DFT results

Within r2SCAN + SOC, CdGaSbSe (#160) (remark: The undoped crystal's own electrons and holes change the coefficient by 10 μV/K or more up to 10¹⁸ per cm³ at 600 K and up to 10¹⁸ at 900 K, and the second set's often at heavier doping and lower temperature too. Those values hang on the gap, and on giving electrons and holes the same relaxation time. r2SCAN usually makes a gap too narrow. HSE06 gives these bands a gap of 0.74 eV) is found to have a Seebeck coefficient at zero doping and 300 K with 1/τ(E) ∝ DOS(E) of -691 μV/K, a Seebeck coefficient at zero doping and 600 K with 1/τ(E) ∝ DOS(E) of -370 μV/K and a Seebeck coefficient at zero doping and 900 K with 1/τ(E) ∝ DOS(E) of -254 μV/K.
Within r2SCAN + SOC, WMoSe4 (P-3m1) (remark: The undoped crystal's own electrons and holes change the coefficient by 10 μV/K or more up to 10¹⁸ per cm³ at 900 K, and the second set's often at heavier doping and lower temperature too. Those values hang on the gap, and on giving electrons and holes the same relaxation time. r2SCAN usually makes a gap too narrow. HSE06 gives these bands a gap of 1.31 eV) is found to have a Seebeck coefficient at zero doping and 600 K with 1/τ(E) ∝ DOS(E) of 478 μV/K and a Seebeck coefficient at zero doping and 900 K with 1/τ(E) ∝ DOS(E) of 363 μV/K.
RhSbP (#14) was studied in r2SCAN + SOC (remark: The undoped crystal's own electrons and holes change the coefficient by 10 μV/K or more up to 10¹⁸ per cm³ at 600 K and up to 10¹⁹ at 900 K, and the second set's often at heavier doping and lower temperature too. Those values hang on the gap, and on giving electrons and holes the same relaxation time. r2SCAN usually makes a gap too narrow. HSE06 gives these bands a gap of 0.71 eV), where its Seebeck coefficient at zero doping and 300 K with 1/τ(E) ∝ DOS(E) equals 670 μV/K, its Seebeck coefficient at zero doping and 600 K with 1/τ(E) ∝ DOS(E) equals 338 μV/K and its Seebeck coefficient at zero doping and 900 K with 1/τ(E) ∝ DOS(E) equals 228 μV/K.
Within r2SCAN + SOC, GeRuS (#31) (remark: The undoped crystal's own electrons and holes change the coefficient by 10 μV/K or more up to 10¹⁸ per cm³ at 600 K and up to 10¹⁹ at 900 K, and the second set's often at heavier doping and lower temperature too. Those values, of which some even have their sign reversed, hang on the gap, and on giving electrons and holes the same relaxation time. r2SCAN usually makes a gap too narrow. HSE06 gives these bands a gap of 1.34 eV) is found to have a Seebeck coefficient at zero doping and 600 K with 1/τ(E) ∝ DOS(E) of 24 μV/K and a Seebeck coefficient at zero doping and 900 K with 1/τ(E) ∝ DOS(E) of -67 μV/K.